formula & case & theory & remark & core-level Al 2p binding energy (from the Fermi level, calibrated to one measured line) [eV] \\
\hline
TiN(001)/a-Al$_{2}$O$_{3}$/TiN(001) MIM structure with 5.2 added oxygen atoms per nm² & mean line of the regular Al atoms 3 to 5.5 Å from the metal in the amorphous Al2O3 in a stack & PBEsol ΔSCF on r2SCAN geometries & one small model of the interface; the stack has a lower, rebuilt form; the oxide's binding energies are probably too high & 74.41 \\